First-principles data

Compound & Symmetry & System & Functional & Calculated E$_{g}$^dir [eV] & Elastic strain energy [meV atom⁻¹] & Average in-plane stress (tensile positive) [GPa] \\
\hline
Cd$_{2}$OTe & No. 122 & biaxially strained by +3% in the (001) plane & HSE06 & 0.582 & 4.787 & 1.020 \\